Lu2N in P-3m1, on the lattice of Y2N | WC | density of states N(E) averaged over approximately E_F ± 0.2 eV: 0.954 states/eV per atom | avg. Fermi velocity v_F: 2.917 10⁵ m/s
Y3Au2Ga in P4/mmm | DFT-PBEsol | density of states N(E) averaged over approximately E_F ± 0.2 eV: 0.584 states/eV per atom | G_Hill: 35.56 GPa | Young's modulus (Voigt–Reuss–Hill average): 93.83 GPa | elastic constant C11: 122.8 GPa | elastic constant C12: 65.81 GPa | elastic constant C13: 69.34 GPa
trigonal Ta₂CO in P3m1 | DFT-PBEsol | density of states N(E) averaged over approximately E_F ± 0.2 eV: 0.169 states/eV per atom | avg. Fermi velocity v_F: 3.355 10⁵ m/s | G_Hill: 62.54 GPa | Young's modulus (Voigt–Reuss–Hill average): 171.5 GPa | elastic constant C11: 269.5 GPa | elastic constant C12: 173.2 GPa
Ta2NbAsN2 in Amm2 | hybrid DFT (HSE06) | density of states N(E) averaged over approximately E_F ± 0.2 eV: 0.041 states/eV per atom | G_Hill: 184.3 GPa | Young's modulus (Voigt–Reuss–Hill average): 453.7 GPa | Poisson's ratio (Hill): 0.231 | aggregate compressional wave velocity V_P: 6.591 km s⁻¹ | isotropic aggregate V_S: 3.900 km s⁻¹
tetragonal HfCoGe₂ in P4/nmm, (110) in-plane biaxial strain of +3% | DFT (LDA) | density of states N(E) averaged over approximately E_F ± 0.2 eV: 0.541 states/eV per atom
orthorhombic La₂Pt₂Mg in Immm | MS-B86bl | density of states N(E) averaged over approximately E_F ± 0.2 eV: 0.630 states/eV per atom
trigonal InMnVH₆ in P312 | DFT-PBEsol | density of states N(E) averaged over approximately E_F ± 0.2 eV: 0.233 states/eV per atom | spin polarization near the Fermi level: 61.83 % | G_Hill: 13.25 GPa | Young's modulus (Voigt–Reuss–Hill average): 36.44 GPa | elastic constant C11: 74.89 GPa | elastic constant C12: 56.38 GPa
monoclinic HfVS₂Se₂ in C2/m | DFT (r2SCAN) | density of states N(E) averaged over approximately E_F ± 0.2 eV: 0.324 states/eV per atom | spin polarization near the Fermi level: 72.56 % | highest spin magnetic moment among all atomic sites: 1.344 μB